DFT results

PBE predicts that MnVSb2 (P-3m1, no. 164) has a formation energy per atom of 0.0 eV per atom.
PET-OMAD-S (machine-learned potential) predicts that LiAg2 (P-3m1, no. 164) has a formation energy per atom of -0.1 eV per atom.
revPBE gives Fe2Ni (Fm-3m) a formation energy per atom of 0.4 eV per atom.
PBEsol predicts that Ge6SSe3Te2 (Pm, no. 6) has a formation energy per atom of -0.2 eV per atom.
PBE predicts that PbGe2SiO8 (P3, no. 143) has a formation energy per atom of -1.6 eV per atom.
PBE predicts that CGeSi4 (Imm2, no. 44) (remark: doubtful: it includes the strain energy of another functional's geometry) has a formation energy per atom of 0.3 eV per atom.
PET-OMAD-S (machine-learned potential) predicts that CSn3 (Pm) has a formation energy per atom of 0.5 eV per atom.
r²SCAN+rVV10 predicts that SnSeTe (P-3m1, no. 164) (remark: doubtful: it includes the strain energy of another functional's geometry) has a formation energy per atom of -0.1 eV per atom.